DFT results

With DFT (PBEsol), we obtain for SrAgIn [No. 12] a bulk modulus K of 46 GPa.